| Formula | Space group | System | Functional | Calculated band gap [eV] |
|---|---|---|---|---|
| Mg5Rh6Bi | Cmmm | - | N12 | 0.00 |
| MgYAu₂Zn₂ (112̄0) surface | P3̄m1 | film 8.9 angstroms in thickness | DFT-HSE06 | 0.00 |
| B2 neptunium arsenide (110) surface | - | film 9.7 angstroms in thickness | MS-PBEl | 0.00 |
| Pd2Pt2SiGe | Imma | - | DFT-r2SCAN | 0.00 |
| Zr₄Ag₃ (100) surface | I4/mmm | film 5.0 angstroms in thickness | DFT (LDA) | 0.00 |
| Ti₄VPd₃ (110) surface | P4/mmm | film 8.1 angstroms in thickness | DFT-HSE06 | 0.00 |
| Au₂Cu₁₃ | P1̄ | - | DFT-HSE06 | 0.00 |
| PtNi₂Al₃ | P3̄m1 | - | DFT-HSE06 | 0.00 |
| ScAgP₂Se₆ | P3̄1c | isolated sheet, 2-layer stack | HISS | 3.03 |
| BaNiSn₂ (112̄0) surface | R3̄m | film 4.3 angstroms in thickness | DFT-HSE06 | 0.00 |
| MoPtNi₂ | I4̄m2 | - | DFT-PBEsol | 0.00 |
| Au8In | I4/mmm | - | DFT-HSE06 | 0.00 |